Task: estimate the HSE06 result for Ga₄CdP₄Se (space group R3m, No. 160) (lattice fixed to that of CdGa₄As₄Se).
Answer: calculated band gap 1.49 eV